{"compound": "Pb2Ta2O7", "space_group": "C2/c", "method": "r2SCAN+rVV10", "cell volume per atom [Å3/atom]": 14.2}
{"compound": "monoclinic ScHf6TiN10 (scandium hafnium titanium nitride)", "space_group": "Cm", "system": "He in an interstitial position (He_i)", "method": "r2SCAN", "binding energy of a single interstitial He atom [eV]": -2.05, "ΔV on adding one He atom [Å^3]": 7.0, "change in total magnetic moment of the cell on adding one He atom [μB]": 0.00}
{"compound": "orthorhombic TaNbN3 (tantalum niobium nitride)", "space_group": "Pmmn", "method": "r2SCAN", "net spin moment [μB/atom]": 0.00}
{"compound": "orthorhombic Nb3I6F (021)", "space_group": "Cmce", "method": "r2SCAN+rVV10", "surface energy per unit area [J/m^2]": 0.21}